DFT results

WC predicts that LaYBC2 (I4mm) has a mean density of states in a window of roughly ±0.2 eV centred on EF of 0.306 states/eV per atom.

PBEsol predicts that Mg3Sc3CuGe2 (P-62m) has a mean density of states in a window of roughly ±0.2 eV centred on EF of 0.395 states/eV per atom.

HSE12 gives the (110) facet of Y5ScAl4 (P4/mmm) (t_film = 10.1 Å) a mean density of states in a window of roughly ±0.2 eV centred on EF of 0.441 states/eV per atom.

HSE06 predicts that TiPdIn (P6_3/mmc) has a mean density of states in a window of roughly ±0.2 eV centred on EF of 0.565 states/eV per atom.

vdW-DF-cx gives YIrBi (P-62m) a mean density of states in a window of roughly ±0.2 eV centred on EF of 0.555 states/eV per atom.

PBEsol gives a film with its surfaces parallel to the (10-10) planes of CrRh2 (thickness of about 12 Å, with substitution of the outermost Rh by Pd) a mean density of states in a window of roughly ±0.2 eV centred on EF of 1.231 states/eV per atom, a degree of spin polarisation around EF of 8.87 % and a highest spin moment of any atom of 2.304 μ_B.

r2SCAN predicts that the (100) facet of LaCu2P2 (P4/nmm) (t_film = 8.4 Å) has a mean density of states in a window of roughly ±0.2 eV centred on EF of 0.198 states/eV per atom.

PBEsol predicts that Nb6MoRu (I4/mmm) has a mean density of states in a window of roughly ±0.2 eV centred on EF of 0.631 states/eV per atom, a Voigt–Reuss–Hill shear modulus of 84.19 GPa, a Hill-averaged Young's modulus of 223.4 GPa, a C11 of 323.2 GPa, a C12 of 187.6 GPa and a C13 of 141.7 GPa.

r2SCAN predicts that the (110) surface of CoPtCuAl5 (P4mm) (10.0 Å film) has a mean density of states in a window of roughly ±0.2 eV centred on EF of 0.350 states/eV per atom, a degree of spin polarisation around EF of 2.84 % and a highest spin moment of any atom of 1.187 μ_B.

r2SCAN+rVV10 gives the (0001) facet of NbNi3 (P6_3/mmc) (t_film = 4.3 Å) a mean density of states in a window of roughly ±0.2 eV centred on EF of 0.470 states/eV per atom.

r2SCAN predicts that the (110) facet of Y5PdAl4 (P4/mmm) (t_film = 7.5 Å) has a mean density of states in a window of roughly ±0.2 eV centred on EF of 0.974 states/eV per atom.

r2SCAN gives the (11-20) facet of Ti2InN (R-3m) (t_film = 6.1 Å) a mean density of states in a window of roughly ±0.2 eV centred on EF of 0.619 states/eV per atom.

r2SCAN gives a (100) film of CaIr2GaSi (about 8 Å thick (on the ordered crystal's own axes), with Eu for the outermost Ca) a mean density of states in a window of roughly ±0.2 eV centred on EF of 0.624 states/eV per atom, a degree of spin polarisation around EF of 35.18 % and a highest spin moment of any atom of 6.859 μ_B.

PBEsol gives FeIr4Rh3 (C2/m) a mean density of states in a window of roughly ±0.2 eV centred on EF of 1.166 states/eV per atom, a degree of spin polarisation around EF of 5.28 %, a Voigt–Reuss–Hill shear modulus of 169.8 GPa, a Hill-averaged Young's modulus of 432.4 GPa, a highest spin moment of any atom of 2.627 μ_B and a polycrystalline Poisson's ratio ν (Hill average) of 0.273.

HSE06 gives the (110) surface of Co2ZnAl3 (P4/mmm) (8.1 Å film) a mean density of states in a window of roughly ±0.2 eV centred on EF of 0.193 states/eV per atom, a degree of spin polarisation around EF of -22.37 % and a highest spin moment of any atom of 1.638 μ_B.

PBEsol gives the (11-20) facet of PtNiAgAl3 (P3m1) (t_film = 4.3 Å) (remark: doubtful) a mean density of states in a window of roughly ±0.2 eV centred on EF of 0.679 states/eV per atom.

PBEsol gives the (010) surface of TaRh6Pt5 (Cmmm) (17.4 Å film) a mean density of states in a window of roughly ±0.2 eV centred on EF of 1.239 states/eV per atom.

TM predicts that the (100) surface of Au4In (I4/m) (6.6 Å film) (remark: doubtful) has a mean density of states in a window of roughly ±0.2 eV centred on EF of 0.239 states/eV per atom.

r2SCAN+D3(BJ) gives the (110) facet of VHfTaC3 (I4mm) (t_film = 6.6 Å) a mean density of states in a window of roughly ±0.2 eV centred on EF of 0.350 states/eV per atom.

r2SCAN+D4+SOC gives the (11-20) facet of Ba3Au (R-3m) (t_film = 13.8 Å) a mean density of states in a window of roughly ±0.2 eV centred on EF of 1.242 states/eV per atom.

optB88-vdW predicts that a film with its surfaces parallel to the (11-20) planes of ditungsten carbide (ca. 10 Å thick) has a mean density of states in a window of roughly ±0.2 eV centred on EF of 0.633 states/eV per atom.

PBEsol predicts that the (010) surface of NiV2S4 (C2/m) (4.8 Å film) has a mean density of states in a window of roughly ±0.2 eV centred on EF of 0.544 states/eV per atom.

PBEsol+SOC predicts that the (10-10) surface of Pd2NiAu (R-3m) (4.8 Å film) has a mean density of states in a window of roughly ±0.2 eV centred on EF of 1.425 states/eV per atom, a highest spin moment of any atom of 0.952 μ_B and a maximum absolute local orbital moment of 0.120 μ_B.

HSE06 predicts that the (0001) facet of CoCu (R-3m) (t_film = 16.4 Å) (remark: doubtful: the cells may be in different spin or electronic states, so their differences needn't come from the stated change) has a mean density of states in a window of roughly ±0.2 eV centred on EF of 0.295 states/eV per atom and a degree of spin polarisation around EF of -21.76 %.